First-principles data

a Ga dangling bond (backed by two As and one O) near the interface of Al2O3 on Ga-terminated GaAs(001), 0.8 Å into the GaAs from interface 1, the upper cation-terminated (001) face of GaAs against Al2O3, total charge 0, reaction: among the atoms of Ga-H + HF, a step that breaks Ga-H, Al-O, Al-O, O-Al and F-H and forms Ga-O, O-Al, O-Al, Al-F, Al-F, Al-O, Al-O and H-H by r²SCAN+rVV10 (remark: one path at one site in one model; the products have a lower arrangement; not checked against measurements) → energy of the final state relative to the neutral passivated site alone and HF in the gas -0.76 eV